First-principles data

Q: What does rev-vdW-DF2 give for the band of the antisymmetric C-H stretch of CH2 bonded to two C (2 modes per cell) at the reacting site after the step O-H* + SiMe3(NC4H8) → O-SiMe2(NC4H8)* + CH4 on hydroxylated (101) face of α-cristobalite SiO2 with 4.9 OH nm⁻² present as single silanols (cell area 1.6 nm²) (remark: the product may have lower forms)?
A: The bond length averaged over the stretching bonds is 1.100 Å.